AlCrTaO6 [P4_2nm, #102]
functional: r²SCAN+U
electric field gradient (EFG) Vzz at aluminum nuclei: 0.43 ×10²¹ V/m²
EFG asymmetry parameter η at the Al site: 0.10
magnitude of CQ(Al): 1.54 MHz
Al NQR frequency ν_NQR (highest line): 0.460 MHz
electric field gradient (EFG) Vzz at chromium nuclei: -8.69 ×10²¹ V/m²
EFG asymmetry parameter η at the Cr site: 0.27

trigonal SbI3
functional: r²SCAN+rVV10
electric field gradient (EFG) Vzz at antimony nuclei: 0.36 ×10²¹ V/m²
EFG asymmetry parameter η at the Sb site: 0.00
magnitude of CQ(Sb): 4.68 MHz
Sb NQR frequency ν_NQR (highest line): 1.40 MHz
electric field gradient (EFG) Vzz at iodine nuclei: -43.5 ×10²¹ V/m²
EFG asymmetry parameter η at the I site: 0.23

BaZn2As2 [P-3m1]
functional: r2SCAN meta-GGA
electric field gradient (EFG) Vzz at barium nuclei: -5.76 ×10²¹ V/m²
EFG asymmetry parameter η at the Ba site: 0.00
magnitude of CQ(Ba): 32.9 MHz
Ba NQR frequency ν_NQR (highest line): 16.4 MHz
electric field gradient (EFG) Vzz at zinc nuclei: 0.41 ×10²¹ V/m²
EFG asymmetry parameter η at the Zn site: 0.00

Cs2SiTeSeS [C2/m, #12]
functional: r²SCAN+rVV10
electric field gradient (EFG) Vzz at sulfur nuclei: -12.7 ×10²¹ V/m²
EFG asymmetry parameter η at the S site: 0.53
magnitude of CQ(S): 21.3 MHz
S NQR frequency ν_NQR (highest line): 11.1 MHz

C5H10ClN3 [P2_1/c, #14]
functional: r²SCAN+rVV10
electric field gradient (EFG) Vzz at chlorine nuclei: -1.18 ×10²¹ V/m²
EFG asymmetry parameter η at the Cl site: 0.41
magnitude of CQ(Cl): 2.33 MHz
Cl NQR frequency ν_NQR (highest line): 1.20 MHz

Sr2In3Ga4Al [P-4m2, #115]
functional: r2SCAN meta-GGA
electric field gradient (EFG) Vzz at strontium nuclei: 1.59 ×10²¹ V/m²
EFG asymmetry parameter η at the Sr site: 0.21
magnitude of CQ(Sr): 11.7 MHz
Sr NQR frequency ν_NQR (highest line): 1.95 MHz
electric field gradient (EFG) Vzz at aluminum nuclei: -1.79 ×10²¹ V/m²
EFG asymmetry parameter η at the Al site: 0.00

Mg2Cu2Au3 [Cmmm]
functional: r2SCAN meta-GGA
electric field gradient (EFG) Vzz at magnesium nuclei: -0.37 ×10²¹ V/m²
EFG asymmetry parameter η at the Mg site: 0.36
magnitude of CQ(Mg): 1.80 MHz
Mg NQR frequency ν_NQR (highest line): 0.526 MHz
electric field gradient (EFG) Vzz at copper nuclei: -1.80 ×10²¹ V/m²
EFG asymmetry parameter η at the Cu site: 0.33

BaZn4Sn3 [P4/mmm, #123]
functional: r2SCAN meta-GGA
electric field gradient (EFG) Vzz at barium nuclei: 0.99 ×10²¹ V/m²
EFG asymmetry parameter η at the Ba site: 0.00
magnitude of CQ(Ba): 5.62 MHz
Ba NQR frequency ν_NQR (highest line): 2.81 MHz
electric field gradient (EFG) Vzz at zinc nuclei: -2.15 ×10²¹ V/m²
EFG asymmetry parameter η at the Zn site: 0.53